Computed values

The neutral tin vacancy (V_{Sn}) (site 2 of 2) in PtSe10Sn4 (space group P-3m1) (cell size N_atoms = 45) was studied in DFT-r2SCAN (remark: doubtful: the cell's symmetry or starting geometry may have kept it from a lower structure), where its theoretical HOMO-LUMO energy gap ΔEHL equals 0.000 eV.
P substituting for B in CrB-type NbB (space group Cmcm) (1 in 14) was studied in r2SCAN+SOC, where its electronic density of states near the Fermi level (within about 0.4 eV) equals 0.275 states/eV per atom.
Within DFT-r2SCAN, the (11-20) surface of CuInO3 (space group R3m) (10.2 Å film) (remark: doubtful: the cells may differ in a second way, such as a distortion that only some of them made, so their differences needn't come from the stated change) is found to have a γ_surf of 0.78 J m-2.
Within DFT-PBEsol, Ac4O4BrCl3 (space group I4mm) is found to have a shear sound speed (polycrystalline) of 2.109 km s⁻¹ and a ΘD (elastic) of 253.0 K.
Mn2NbZr (space group Fm-3m) was studied in r2SCAN-L, where its electronic density of states near the Fermi level (within about 0.2 eV) equals 0.700 states/eV per atom, its mean Fermi speed equals 4.308 10⁵ m/s, its spin polarization around the Fermi energy equals -45.59 % and its maximum site-projected spin moment equals 0.492 μB.
The neutral rhodium vacancy (V_{Rh}) in PtRhScY (space group P4mm) (cell size N_atoms = 32) was studied in DFT-PBEsol, where its electronic density of states near the Fermi level (within about 0.4 eV) equals 0.545 states/eV per atom.
Within optPBE-vdW, copper incorporated on the nickel sublattice (Cu_{Ni}) in Ni4UZn (space group F-43m) (1 out of 16) is found to have an electronic density of states near the Fermi level (within about 0.4 eV) of 1.646 states/eV per atom.
The (10-10) surface of LaAg3Sb2 (space group P-3m1) (8.0 Å film) was studied in DFT-HSE06 (remark: doubtful), where its work function Φ equals 4.11 eV.
A neutral iron antisite on the platinum site (Fe_{Pt}) in Co2FeNPt (space group P4/mmm) (30-atom cell, chemical potentials of the pure elements) was studied in DFT-r2SCAN, where its formation enthalpy equals 0.60 eV.
A neutral Rh-on-Sc antisite in Sc3RhIn3Sn2 (space group P31m) (27-atom cell) was studied in r2SCAN+rVV10, where its electronic density of states near the Fermi level (within about 0.4 eV) equals 0.376 states/eV per atom.
Mn2Pb3Sn (space group Fmm2) was studied in DFT-PBEsol, where its ΔHf equals 0.21 eV/atom.
Within DFT (LDA), N2Zr3 (space group R-3c) is found to have an electronic density of states near the Fermi level (within about 0.4 eV) of 0.494 states/eV per atom.
Fe4Mn2Ni(0001) surface (space group R-3m) (film 13.9 angstroms in thickness) was studied in DFT-PBEsol, where its γ_surf equals 2.94 J m-2.
A two-dimensional structure of ReSe4Zr (space group C2/m) (thickness of 2 layers) was studied in MS-PBEl, where its theoretical bandgap equals 0.00 eV.
SSb2Y3(10-10) surface (space group P-3m1) (film 3.6 angstroms in thickness) was studied in DFT-r2SCAN, where its mean nearest-neighbor separation equals 2.836 angstrom, its vertical distance between the film's topmost and bottommost nuclei equals 3.883 angstrom and its minimum nearest-neighbour distance equals 2.770 angstrom.
Within Stillinger-Weber (force field), ordered ZnS0.8Se0.2 (space group I-4m2) is found to have an atomic volume of 20.4 Å3/atom.
F6MoV (space group R-3) was studied in DFT-r2SCAN, where its atomic volume equals 13.1 Å3/atom.
Within HSE06+D3(BJ), PtTa2S6 (space group C2/m) is found to have an electronic density of states near the Fermi level (within about 0.4 eV) of 0.058 states/eV per atom.
Co3Fe2Mn(110) surface (space group P4/mmm) (film 8.0 angstroms in thickness) was studied in PBEsol+DMFT, where its highest long-lived on-site d-electron moment in the paramagnetic (PM) phase equals 3.802 μB and its maximum instantaneous local moment of a d shell equals 3.910 μB.
BeCu2I4(101) surface (space group I-42m) (film 10.5 angstroms in thickness) was studied in DFT-HSE06, where its γ_surf equals 0.07 J m-2.
Titanium incorporated on the tantalum sublattice (Ti_{Ta}) (site 1 of 2) in NbO10Ta2V (space group Amm2) (1 out of 4) was studied in DFT-r2SCAN, where its ΔE_sub equals 2.13 eV.
Within DFT-PBEsol, the (110) surface of SrCaHgAs2 (space group Cmc21) (12.7 Å film) is found to have a γ_surf of 0.91 J m-2.
A two-dimensional structure of AlAsSSi (space group P3m1) (1L nanosheet) was studied in r2SCAN+D3(BJ), where its mh* (harmonic average over directions) equals 0.178 m0.
BrO4Tl(001) surface (space group Pnma) (film 11.4 angstroms in thickness) was studied in r2SCAN+rVV10, where its ionization potential (IP) equals 7.84 eV.